Computed values

Compound  Space group  System  Method  Remark  Result
cubic BN  -  Be incorporated on the B sublattice next to a N vacancy defect, charge -1, spin 1/2, about Cs symmetry, nucleus: N with 3 B at 1.52 to 1.53 Å and 1 Be at 1.70 Å, 4.06 Å from the atom with the most spin  r²SCAN on HSE06 geometries  in a test radical the isotropic part was over 25% off the all-electron value  isotropic ¹⁴N hfcc 3.10 MHz; ¹⁴N anisotropic hyperfine constant b (A∥ = a + 2b) 0.66 MHz
wurtzite AlN  P63mc  Ga on Al's site next to Li on Al's site, charge -1, spin 1/2, about Cs symmetry, nucleus: N with 3 Al at 1.82 to 1.84 Å and 1 Li at 1.95 Å, 3.36 Å from the atom with the most spin  PBEsol on HSE06 geometries  -  isotropic ¹⁴N hfcc 1.44 MHz; ¹⁴N anisotropic hyperfine constant b (A∥ = a + 2b) 2.10 MHz; ¹⁴N quadrupole coupling constant e²qQ/h -0.50 MHz; net unpaired spin inside the atomic Voronoi polyhedron 0.043 electrons
wurtzite GaN  P63mc  Cd incorporated on the Ga sublattice next to F incorporated on the N sublattice, charge 0, spin 1/2, about C1 symmetry, nucleus: N with 4 Ga at 1.93 to 1.95 Å, 1.94 Å from the atom with the most spin, the higher in isotropic coupling's size of 2 such  PBEsol on HSE06 geometries  this charge is never the stable one  isotropic ¹⁴N hfcc 30.7 MHz; ¹⁴N anisotropic hyperfine constant b (A∥ = a + 2b) 2.93 MHz; ¹⁴N quadrupole coupling constant e²qQ/h -0.23 MHz; net unpaired spin inside the atomic Voronoi polyhedron 0.069 electrons